r2SCAN+rVV10 gives benzaldehyde adsorbed on α-cristobalite SiO2(101) with 2.4 OSiMe3 and 2.4 OH per nm² (associative (non-dissociative) adsorption at 0.61 nm⁻²) (remark: not checked against measurements; distant slab atoms move, so it may depend on the cell's size; one of several forms of this termination; at best metastable, as a reacted form is lower in r2SCAN+rVV10) an adsorption energy (negative if bound) of -0.80 eV.